First-principles data

At the LC-ωPBE-D3(BJ)/SMD//B3LYP-D4 level, HF-induced splitting of Sc(OH)F(H2O)-NHSc(OH)2(H2O) (ScN model cluster) at its Sc–N bond with H3O⁺ as co-reactant under aqueous conditions (1 M pre-complexed etchant, +3 explicit H2O, new metal-ligand bond forms first) (remark: this method missed its lab check; includes the metal's uptake of water; the metal may hold too few waters; forms with a further bridge, which can be much lower, were left out) shows a complexation free energy at 25 °C (reactant complex minus separated reactants) of -167.3 kJ mol⁻¹, a ΔG_TS1 relative to the sum of the isolated reactants (Sc–F bond making, T = 25 °C) of -133.1 kJ mol⁻¹, a ΔG(separated reactants → intermediate) at 25 °C, with the bond still intact and a new ligand other than water on the metal of -196.3 kJ mol⁻¹, a free energy of the second transition state (Sc–N bond breaking and hydrogen transfer) with respect to the isolated reactants at 25 °C of -143.1 kJ mol⁻¹ and a Gibbs free energy of the product complex relative to the separated reactants at 25 °C of -254.0 kJ mol⁻¹.